DFT results

1. bilayer H-MoTe2 with 3R-type AbA BcB stacking, at -4% biaxial strain, sites lettered from the bottom, anions in capitals: rev-vdW-DF2 (remark: not checked against measurements; sensitive to the choice of valence shells) interlayer spacing between the facing atomic planes 3.536 Å